Task: estimate the r²SCAN result for the (10-11) surface of GdTi6Sn4 (R-3m) (ending in half a plane of Gd over TiSn).
Answer: displacement of surface gadolinium atoms away from the middle of the slab -0.29 angstrom

Q: What does r²SCAN give for NbPS(011) surface (#71) (S termination above P)?
A: The displacement of surface sulfur atoms away from the middle of the slab is 0.11 angstrom.

Q: What does r²SCAN give for the (101) surface of TiIr (P4/mmm) (ending in TiIr over TiIr)?
A: The displacement of surface iridium atoms away from the middle of the slab is -0.19 angstrom and the displacement of surface titanium atoms away from the middle of the slab is 0.07 angstrom.

Task: estimate the r²SCAN result for the (100) surface of HoMnSi (Pnma) (ending in Si over Mn).
Answer: displacement of surface silicon atoms away from the middle of the slab -0.16 angstrom

Q: What does r2SCAN+rVV10 give for a (012) slab of Cs2AgCl3 (cesium silver chloride) (#62) (Cs termination above AgCl2, Cs and Cl)?
A: The displacement of surface cesium atoms away from the middle of the slab is 0.00 angstrom.

Q: What does r²SCAN give for mullite-type PbAlO4B(100) surface (O (out of 3 O) termination above B, 2 O (out of 3 O) and O)?
A: The displacement of surface oxygen atoms away from the middle of the slab is -0.74 angstrom.

Q: What does r²SCAN give for a (103) slab of ErCo2B2 (erbium cobalt boride) (#139) (Co termination above B)?
A: The displacement of surface cobalt atoms away from the middle of the slab is -0.18 angstrom.

Task: estimate the r²SCAN result for a (001) slab of TiAl2 intermetallic (#141) (Al termination above Ti).
Answer: displacement of surface aluminum atoms away from the middle of the slab 0.02 angstrom